Calculated properties

crystal & space group & case & theory & remark & concentration of defects at which the phonon thermal conductivity at 300 K falls by 10% [cm⁻³] & concentration of defects at which the phonon thermal conductivity at 300 K falls by 50% [cm⁻³] \\
\hline
cubic BN & F-43m & Sn(B) defect, q = +1, without phonon-carrier scattering & HSE06 (partly with r2SCAN force constants) + T-matrix and Boltzmann transport & the same calculation in r2SCAN missed its lab check on dopants that give free carriers; the defect's scattering is probably a little low; from a small supercell, whose images affect the defect strongly & 2.4e+18 & 4.6e+19 \\